Simulation summary

## Ag₂HgSnTe₃S (space group Cm, #8), F-for-S substitution (FS)
r²SCAN+rVV10 with HSE06 band edges results
remark: further charges may be stable
(1-/1+) defect level above the top of the valence band: 0.54 eV
(1-/1+) defect level below the bottom of the conduction band: 0.01 eV

## SrVO₃ (space group P2₁/m, #11), (010) facet, top layer SrVO₃, then SrVO₃, from the bulk band edges
HSE06 results
IP: 4.63 eV

## MgTe₂O₅ (space group Pbcn, #60), O self-interstitial (Oᵢ)
r²SCAN with HSE06 band edges results
remark: further charges may be stable
(1-/0) defect level above the top of the valence band: 1.21 eV
(1-/0) defect level below the bottom of the conduction band: 2.16 eV
(2-/1-) defect level above the top of the valence band: 1.41 eV
(2-/1-) defect level below the bottom of the conduction band: 1.95 eV

## two-layer pseudowollastonite (CaSiO₃), La-for-Ca substitution (LaCa), site 8f at 0.09 0.24 0.5, in the growth that favours it most
r²SCAN with HSE06 band edges results
remark: further charges may be stable
formation energy ΔE_f with the Fermi level at the center of the bandgap: -0.82 eV

## ScZrN₂ (space group P4/mmm, #123), (100) facet, top layer a half-occupied layer of ZrN, then ScN
r2SCAN results
half the trace of the surface stress tensor (tensile positive): 1.2 N/m

## CaPb₃ (space group Pm3̄m, #221), (110) facet, top layer 2 Pb, then CaPb
r2SCAN results
work function Φ: 3.84 eV

## BaIr2O6 (space group P-31m), (0001) surface, ending in half a plane of Ba over 3 O
r2SCAN results
atom-projected moment m of the Ir atoms closest to the surface: 0.32 μ_B

## C₇H₆Cl₂N₄ (space group P2₁/c, #14), Br-for-Cl substitution (BrCl), site 4e at 0.21 0.54 0.84, in equilibrium with the phases into which the crystal would decompose
r²SCAN+rVV10 with HSE06 band edges results
formation energy ΔE_f with the Fermi level at the center of the bandgap: 1.27 eV

## Li₂ScIO₆ (space group R3, #146), H interstitial (Hᵢ)
r²SCAN with HSE06 band edges results
(1-/1+) defect level above the top of the valence band: 3.31 eV
(1-/1+) defect level below the bottom of the conduction band: 1.35 eV

## 2H-WS₂ (space group P6₃/mmc, #194), sulfur divacancy (VS–VS)
r2SCAN results
E_bind for (V_S–V_S)⁰ formed from V_S⁰ + V_S⁰ (> 0 is attractive): 0.23 eV
E_bind for (V_S–V_S)¹⁻ formed from V_S¹⁻ + V_S⁰ (> 0 is attractive): 0.32 eV

## Ni₃Pd₇ (space group C2/m, #12), (010) facet, top layer Ni₃Pd₇, then Ni₃Pd₇
r2SCAN results
γ_surf: 1.76 J/m2

## SnPO₃F (space group P2₁/c, #14), excess electron self-trapped as a small polaron
r²SCAN+rVV10 results
energy gain upon self-trapping: 0.50 eV
level position below the CBM: 2.06 eV
energy cost of the lattice distortion: 1.56 eV

## AlₓTi₁₋ₓN (x = 0.875) (space group P6₃mc, #186), random-alloy phase
r2SCAN results
mean abs. μ_spin in Ti spheres: 0.55 μ_B

## MgPSeS₂ (space group C2/m, #12), Cl-for-S substitution (ClS)
r²SCAN+rVV10 with HSE06 band edges results
unpaired electron number in the q = +1 state: 0.00
unpaired electron number in the q = 0 state: 1
unpaired electron number in the q = -1 state: 0.00

## 4H-SrMnO3 (space group P63/mmc), (10-10) surface, ending in half a plane of Sr2O2 over 2 O, from the bulk band edges
HSE06 results
IP: 5.66 eV

## Sb0.25Bi0.75Te (space group P-3m1), random alloy
r²SCAN+rVV10 results
⟨d_NN(Sb–Sb)⟩: 2.89 Å
average antimony–bismuth nearest-neighbour (NN) separation: 2.98 Å
average antimony–tellurium nearest-neighbour (NN) separation: 3.11 Å
⟨d_NN(Bi–Bi)⟩: 3.05 Å
average bismuth–tellurium nearest-neighbour (NN) separation: 3.16 Å

## KCeSiS₄ (space group P2₁/m, #11), (011) facet, top layer KS, then S
r²SCAN+rVV10 results
half the trace of the surface stress tensor (tensile positive): 0.2 N/m

## 4H-SiC (space group P63mc), B on C's site next to Mg on Si's site
r2SCAN results
remark: B_C–Mg_Si can rearrange into a lower defect
metastable (0/1+) defect level above the top of the valence band: 0.02 eV
metastable (1-/0) defect level above the top of the valence band: 0.41 eV

## MnP-type ZrTe (space group Pnma), neutral Zr vacancy, Zr-rich
r2SCAN results
defect formation enthalpy ΔH_f: 1.20 eV

## MoO₃-II, O vacancy (VO), site 2e at 0.6 0.25 0.18, in equilibrium with the phases into which the crystal would decompose
r²SCAN+rVV10 with HSE06 band edges results
remark: further charges may be stable
formation energy at the VBM for charge state +2: -2.89 eV
formation energy at the VBM for charge state +1: -0.85 eV
formation energy at the VBM for charge state 0: 1.71 eV

## hexagonal Li₃P (space group P6₃/mmc, #194), Se-for-P substitution (SeP), in the growth that favours it most
r²SCAN with HSE06 band edges results
formation energy ΔE_f with the Fermi level at the center of the bandgap: -0.43 eV

## CdZn3O4 (space group Pmn21), Li on Cd's site
DD-RSH-CAM results
remark: further charges may be stable
(1-/0) defect level above the top of the valence band: 1.15 eV
(1-/0) defect level below the bottom of the conduction band: 1.96 eV

## guanajuatite (Bi₂Se₃), As-for-Se substitution (AsSe), site 4c at 0.37 0.25 0.55
r²SCAN+rVV10 with HSE06 band edges results
emission FWHM at 300 K for electron capture in charge state 0: 0.36 eV

## In₂Se₃ (space group Cc, #9), Fe-for-In substitution (FeIn), site 4a at 0.03 0.26 0.5
r²SCAN+rVV10 with HSE06 band edges results
PL band width W(300 K) for hole capture by the -1 state: 0.23 eV

## Sr₃GeO₅ (space group P4/ncc, #130), Sb-for-Ge substitution (SbGe)
HSE06 results
(1-/1+) defect level above the top of the valence band: 2.58 eV
(1-/1+) defect level below the bottom of the conduction band: 2.04 eV

## Ag2ScInO4 (space group P-3m1), Sn on In's site
HSE06 results
(0/1+) defect level above the top of the valence band: 2.13 eV
(0/1+) defect level below the bottom of the conduction band: 0.05 eV

## wurtzite GaN (space group P63mc), interstitial F next to interstitial F
HSE06 results
remark: the host may rearrange around F_i–F_i(+1); F_i can rearrange into a lower defect
E_bind for (Fᵢ–Fᵢ)¹⁺ formed from Fᵢ⁰ + Fᵢ¹⁺ (> 0 is attractive): 3.49 eV

## InGaAs₂ (space group I4̄2d, #122), (101) facet, top layer a half-occupied layer of As, then In
r²SCAN+rVV10 results
γ_surf: 0.97 J/m2

## Sr₃Ga₄ (space group Immm, #71), (001) facet, top layer Sr, then Ga
r2SCAN results
outward relaxation of surface Sr atoms relative to the slab center: 0.04 Å

## Rh3ZnIn3 (space group R-3m), (01-12) surface, ending in RhZnIn over Rh2In2 and, on the other side, ending in Rh2In2 over RhZnIn
r2SCAN results
surface energy averaged over both terminations: 1.32 J/m2
half the trace of the mean surface stress tensor (tensile positive): 2.0 N/m

## rhombohedral CuSbS3 (space group No. 148), Tb replacing Cu, at the defect's most favorable μ limit
r²SCAN+rVV10 with HSE06 band edges results
remark: further charges may be stable
formation energy ΔE_f with the Fermi level at the center of the bandgap: 0.60 eV

## Li₄LaAg₅ (space group P4/mmm, #123), neutral Li vacancy (VLi), site 2g at 0 0 0.23, Li-rich
r2SCAN results
remark: Another defect let the crystal relax to a form that is 5 meV per atom lower, so the crystal may be unstable, though in a metal so small a gain may come from the sampling of k-points
defect formation enthalpy ΔH_f: 1.07 eV